Computed values

When dicarbonyl(methylcyclopentadienyl)(nitrosyl)molybdenum adsorbed on amorphous SiO2 with 4.1 OH per nm² (1.45 nm² cell) is calculated with transition-state theory on r²SCAN+rVV10 (remark: not checked against measurements; one patch of a glass that a learned potential made; the slab has a lower form), the Arrhenius activation energy E_a,des for desorption of the intact molecule, T = 250 °C is 1.07 eV, the log₁₀ of the Arrhenius prefactor for desorption of the intact molecule, in s⁻¹, at 250 °C is 19.3, the common logarithm of k_des in s⁻¹ for the molecularly adsorbed species leaving intact at 150 °C is 6.5, the common logarithm of k_des in s⁻¹ for the molecularly adsorbed species leaving intact at 250 °C is 9.0, the common logarithm of k_des in s⁻¹ for the molecularly adsorbed species leaving intact at 350 °C is 10.6 and the common logarithm of k_des in s⁻¹ for the molecularly adsorbed species leaving intact at 450 °C is 11.8.